{"compound": "gaseous MnO(OH)2", "system": "name: dihydroxooxomanganese", "method": "binary-encounter-Bethe (BEB) theory on G0W0 levels//ωB97X-D3(BJ)", "remark": "not checked against measurements", "peak total electron-impact ionization cross section [Å²]": 9.11, "electron energy at the peak of the ionization cross section [eV]": 100}
{"compound": "gaseous Al(NH3)", "system": "name: amminealuminium", "method": "binary-encounter-Bethe (BEB) theory on G0W0 levels//ωB97X-D3(BJ)", "remark": "this method missed its lab check; a structure keeps a stray imaginary mode", "peak total electron-impact ionization cross section [Å²]": 9.05}
{"compound": "gaseous B(CH2Ph)Cl2", "system": "name: (benzyl)dichloroborane", "method": "binary-encounter-Bethe (BEB) theory on Hartree-Fock orbitals with an ωB97M-V threshold", "remark": "this method missed its lab check", "peak total electron-impact ionization cross section [Å²]": 22.2}
{"compound": "gaseous NHCl2", "system": "name: dichloroamine", "method": "binary-encounter-Bethe (BEB) theory on G0W0 levels//ωB97X-D3(BJ)", "remark": "this method missed its lab check", "peak total electron-impact ionization cross section [Å²]": 9.01}
{"compound": "gaseous As(NHMe)3", "system": "name: tris(methylamino)arsine", "method": "binary-encounter-Bethe (BEB) theory on Hartree-Fock orbitals with an ωB97M-V threshold", "remark": "this method missed its lab check", "peak total electron-impact ionization cross section [Å²]": 19.0}
{"compound": "gaseous Zn(CH2Ph)Cl", "system": "name: (benzyl)chlorozinc", "method": "binary-encounter-Bethe (BEB) theory on G0W0 levels//ωB97X-D3(BJ)", "remark": "this method missed its lab check", "peak total electron-impact ionization cross section [Å²]": 22.9}
{"compound": "gaseous SnH3(SiMe3)", "system": "name: trihydrido(trimethylsilyl)tin", "method": "binary-encounter-Bethe (BEB) theory on Hartree-Fock orbitals with an ωB97M-V threshold", "remark": "this method missed its lab check", "peak total electron-impact ionization cross section [Å²]": 17.1}
{"compound": "gaseous Zn(allyl)", "system": "name: (allyl)zinc", "method": "binary-encounter-Bethe (BEB) theory on G0W0 levels//ωB97X-D3(BJ)", "remark": "this method missed its lab check", "peak total electron-impact ionization cross section [Å²]": 11.8}